Computed values

Compound & Symmetry & System & Theory & Remark & Result \\
\hline
reaction Ti(Cp)* + H* → Ti* + CpH* on Si/Ti-terminated C54-TiSi2(131) (axes a < b < c) & - & - & optB88-vdW//rev-vdW-DF2 & this method puts whole depositions too far uphill & ΔrE for separately adsorbed species 1.53 eV \\
zinc-blende ZnS & F4̄3m, cubic & point defect V_Zn, μ_tot(q = -1) = 1 μB, μ_tot(q = -2) = 0 μB & DD-r²SCAN & one charge is never the lowest (negative U); such values missed their lab check & Eem for electron capture at q = -1 (vertical, if radiative) 2.37 eV; vertical excitation energy from the defect level to the CBM, initial charge state -2 3.13 eV; vertical transition energy for radiative hole capture, initial charge state -2 0.80 eV; vertical absorption energy for exciting a valence band electron to the defect at charge -1 1.57 eV \\
Ge dangling bond with mixed back-bonding (two Si, one Ge) near SiO₂-covered relaxed Si₀.₅Ge₀.₅(001) & - & 1.4 Å into the Si0.5Ge0.5 from interface 1, total charge 0, reaction: Ge-Cl + H2O → Ge-OH + HCl & HSE & one path at one site in one model; more than one step, with one saddle converged; not checked against measurements & energy at the top of the reaction barrier, taking the isolated uncharged passivated site plus H₂O in vacuum as zero 1.16 eV \\
wurtzite CdS (P63mc) with Al on 6.25% of the Cd sites (1.2×10²¹ cm⁻³) & - & periodic array of neutral dopants, at the undoped r2SCAN+rVV10 lattice, no spin-orbit coupling & TASK on r²SCAN geometries & the same calculation in HSE06 missed its lab check & calculated carrier-induced bandgap shift at matched electron density (undoped host, uniform neutralising background) -0.106 eV; blue shift of the absorption edge of the undoped host at the same electron concentration in jellium 1.230 eV; m*_opt (undoped host + jellium, same electron concentration) 0.521 m0; bare plasma energy of the jellium-doped host at the same electron density 1.82 eV \\
non-crystalline HfOF₂ & - & reaction Hf* + 4 F* + HI(g) → Hf vacancy + HfF3I(g) + HF(g) at a top Hf atom (originally bonded to 6 F), 1.39 nm^2 surface supercell & ωB97M-V//r²SCAN+rVV10 & r2SCAN+rVV10 missed its lab check on which materials etch; one site of one small amorphous model & overall energy of reaction per atom etched 3.38 eV \\
decomposition of MoF₅* to MoF₄* + F* over silicon-terminated Mo₃Si(110) with preadsorbed molybdenum (17.7 atoms/nm²) & - & cell cross-section 1.35 nm^2 & r²SCAN+rVV10//rev-vdW-DF2 & the same calculation in rev-vdW-DF2 missed its lab check on clean surfaces' barriers; further bonds break past the saddle & ETS − E(gas-phase reactant) -6.41 eV \\
amorphous oxide of In and Zn in the atomic ratio 1:3 & - & Zn atom (bonded to 4 O; 3.00 Å from the defect) at interstitial H (charge +1; as a hydroxyl; nearest metals Zn at 2.4 Å, Zn at 2.4 Å, Zn at 2.5 Å, Zn at 2.5 Å and In at 3.0 Å) & r²SCAN & not checked against measurements; a learned potential made the glass; includes a lasting rearrangement of the glass; without the cell's charged background, about 0.2 eV higher per unit of positive charge; with the core hole its sign may differ & initial-state zinc 1s core-electron binding energy minus its mean value in the film without defects -0.38 eV; initial-state contribution to the Zn 1s binding energy shift, referenced to the same atom with no defect present -0.14 eV \\
AlN & P6₃mc, hexagonal & Be_i at the core of the mixed threading dislocation with b = 1/3⟨11-23⟩, Burgers vector b = 1/3⟨11-23⟩, ξ ∥ [0001], glide plane (11̄00), most stable core structure found, defect spacing of 10.0 Å along the dislocation line & HSE06 on r²SCAN geometries & the same calculation in r2SCAN missed its lab check in Si; the core shifts or is rebuilt, so it depends on the defects' spacing; may not be converged with the cell's size & segregation energy from the bulk (charge state +2) to the dislocation core (charge state 0), Fermi level at mid-gap, sign chosen so that positive means attraction 4.10 eV; Eb to the dislocation (q = +2, Eb > 0 attractive) 3.47 eV; Eb to the dislocation (q = 0, Eb > 0 attractive) 6.51 eV \\
(0001)-oriented β-Si₃N₄ capped with Cl and NH at respective areal densities of 6.0 and 6.0 per nm² & - & etch step (*N)2(*NH)SiCl + HF(g) → (*N)(*NH)SiClF + *NH (HF breaking the Si-N back bond (to *N)), supercell cross-section 1.50 nm² & transition-state theory on rev-vdW-DF2//r²SCAN+rVV10 & r2SCAN+rVV10 missed its lab check on barriers; a higher saddle may lie on the way & log10 of the reaction rate per free site in s⁻¹ from the gas phase at 1 Torr and 25 °C -21.5; log10 of the reaction rate per free site in s⁻¹ from the gas phase at 1 Torr and 250 °C -11.3; log10 of the reaction rate per free site in s⁻¹ from the gas phase at 1 Torr and 600 °C -5.8; log10 of the rate constant in s⁻¹ for reaction from the adsorbed state at 25 °C -15.1 \\
gaseous tetrakis(isocyanato)silane (Si(NCO)4) & - & C atom (bonded to O and N; one of 4 alike), isolated-molecule calculation & all-electron r²SCAN ΔSCF on r²SCAN+rVV10 geometries & - & C 1s BE shift from C with 4 bonded H neighbors in CH₄ vapor 4.75 eV \\
zinc-blende GaAs & - & Sn_Ga–V_As center, μ_tot(q = +2) = 0 μB, μ_tot(q = +1) = 1 μB & r²SCAN + one-dimensional multiphonon theory with HSE06 coupling & one charge is never the lowest (negative U); the carrier changes its orbital on the way; such values missed their lab check badly, and real capture can be far faster & direct multiphonon hole capture cross-section at 300 K, charge state +1 2e-16 cm² \\
AlH(CH3) adsorbed on Al/Co-terminated CoAl(110) precovered with 14.3 Al per nm² & - & 0.91 nm² cell & rev-vdW-DF2 & this method missed its lab check on clean surfaces & E_form (ref. Al(s), CH₄(g)) 0.02 eV; E_ads − E_ads(clean surface), positive if weaker 1.57 eV \\
V_W in the near-interface region of amorphous HfO₂ on a WS₂ monolayer & - & in monolayer WS₂, 3.1 Å from interface 2, coordinated by 6 S & TASK & one site in one model; a metastable level in HSE06; the carrier is trapped on other atoms nearby; the same calculation in HSE06 missed its lab check & thermodynamic charge transition level ε(0/-1) relative to the valence band maximum of monolayer WS₂ 0.74 eV \\
aqueous species TeF₃(OH)₂⁻ & - & square-pyramidal, spin multiplicity 1 & ωB97M-V/SMD//B3LYP-D4 with 12 explicit outer waters & - & total IAO charge of the explicit outer hydration shell -0.22 e \\
the gas-phase ion-pair formation e⁻ + WF4(NH2) → WF3(NH2)⁺ + F⁻ + e⁻ & - & - & CCSD(T)//ωB97X-D3(BJ) & not checked against measurements & thermochemical reaction threshold ΔE(0 K) 9.73 eV \\
H_i defect in amorphous In-Ga-Sn oxide, cation ratio In:Ga:Sn = 4:1:1 & - & 155-atom supercell, sample 6 & HSE06 (relaxed in HSE06) & a learned potential made the glass; the activation energy is too high, to judge by measurements on In-Ga-Zn oxides & activation energy for long-range migration out of the deepest trap site, charge +1 1.54 eV \\
reaction NiCp(NO)* → Ni(NO)* + (Cp)* on Ni/Si-terminated NiSi(111) precovered with 7.8 Ni per nm² & - & cell cross-section 1.16 nm^2 & rev-vdW-DF2 & this method missed its lab check on clean surfaces' barriers & activation energy (Ea) relative to the adsorbed reactant state 0.49 eV; ETS − E(gas-phase reactant) -2.77 eV \\
HfO₂ & Pca2₁, orthorhombic & Si_Hf–Si_Hf center, defect charge +1, electron spin 1/2, point symmetry ~C1 & r²SCAN on HSE06 geometries & a lower, rearranged state exists; the electron may be partly the host's own & total spin population on the Hf atoms -0.01 electrons; total spin population on the O atoms 1.03 electrons; total spin population on the Si atoms -0.02 electrons \\
ZnInGaO₄ & R3m, rhombohedral & point defect Mn_Zn, ordered cell, q = +1, 4 unpaired spins, no phonon-electron scattering, n_def = 1e20 cm⁻³, isotropic average & PBEsol (partly with r²SCAN force constants) + T-matrix and Boltzmann transport & the same calculation in r2SCAN missed its lab check on dopants that give free carriers; the defect's scattering is probably a little low; leaves out scattering by the defect's spin or reorientation; the real, disordered material conducts heat much less well & κ_lat(200 K) 33.9 W/(m K); κ_lat(400 K) 14.6 W/(m K); κ_lat(600 K) 9.43 W/(m K) \\
the aqueous cleavage of the Si-N bond of Si(NH2)2(OH)-N(SiH3)2 (a cluster model of silicon nitride) by HF2⁻ with NH4⁺ & - & 3 further explicit waters, etchant at 1 mol/L, its parts already together, associative path & ωB97M-V/C-PCM//B3LYP-D4 & this method missed its lab check; probably overstates the barrier, as another protonated group would leave first; another path, with a much lower barrier, may be taken instead; ωB97M-V's Si-N barriers are far below those from measured etch rates & Gibbs free energy barrier at 25 °C (largest rise from the reactants or any preceding minimum) 83.3 kJ/mol; log10 of the per-bond transition state theory rate in s⁻¹ at 25 °C with 1 M preformed etchant complex -1.8 \\
α-cristobalite SiO₂(101) surface with 4.9 single silanol groups per nm² & - & V atom (in C6H13O3V; bonded to 3 O, and to 2 O of the surface) of the adsorbed product of the step O-VO(OiPr)2* + H → O-VO(OiPr)(OCMe2)* + H2 (earlier: VO(OiPr)3 binds at O-H and loses OiPr as iPrOH), coverage 0.61 × 10¹⁴ cm⁻² & PBEsol ΔSCF on r²SCAN+rVV10 geometries & its lab check passed, but had no case like this; its calibration, in a metal, may not carry over; the product may have lower forms; about the mean of a spin-split line; less sure for a transition metal in a compound & V 2p3/2 binding energy (referenced to the vacuum level of the adsorbate-free surface, calibrated to one measured line) 520.83 eV \\
beta-Ga₂O₃ & - & Hf_Ga–V_Ga center, at Ga sites with 4 O neighbors (average 1.84 Å) and 4 O neighbors (average 1.84 Å), spin moment 1 μB in the +1 charge state and 2 μB in the 0 charge state, with the +1 charge state in a metastable structure & HSE & it has rearranged away from the named sites; one charge is never the lowest (negative U); may be a broken-symmetry spin state; its two charges lie on unlike sites & (1+/0) donor level above the valence band 0.36 eV; (1+/0) donor level below the conduction band 3.85 eV \\
the gas-phase dissociative electron attachment e⁻ + Hf(NHMe)(NMe2)3 → Hf(NHMe)(NMe2)2⁻ + NMe2 & - & - & PBE0-D3(BJ)//ωB97X-D3(BJ) & not checked against measurements & thermochemical reaction threshold ΔE(0 K) 3.80 eV \\
bare Si(100), with buckled dimers (p(2×2)) & - & C atom (in C5H7O; bonded to 3 H and C; one of 2 alike) of reacted acetylacetone (enol) (split into C5H7O (on Si) and OH (on Si)), coverage 0.85 per nm² & HSE06 ΔSCF on r²SCAN+rVV10 geometries & not checked against measurements; other products may be lower; less sure, as electrons probably drifted into a level that the hole pulls down & ΔBE(C 1s) relative to the C bonded to 3 H and C in gaseous acacH, average of 2 such atoms -0.79 eV \\